Simulation summary

formula	symmetry	functional	minimum silicon–oxygen bond distance d_min [Å]	minimum gallium–oxygen bond distance d_min [Å]	minimum tantalum–oxygen bond distance d_min [Å]	minimum strontium–oxygen bond distance d_min [Å]
Sr3Ga3TaSi2O14	P321, no. 150	r2SCAN	1.60	1.83	1.98	2.51